Within PBEsol, Br4CsF2RbV [I-4m2] is found to have a calculated band gap of 0.45 eV.